First-principles data

r2SCAN+D3(BJ) gives AgAuP2O4 in Pm a mean nearest-neighbour (NN) distance of phosphorus for a coordination number of 3 of 1.621 Å.

HSE06+D3 predicts that Hg₆As₃PCl₄ in P1, No. 1 has a mean nearest-neighbour (NN) distance of phosphorus for a coordination number of 3 of 2.398 Å.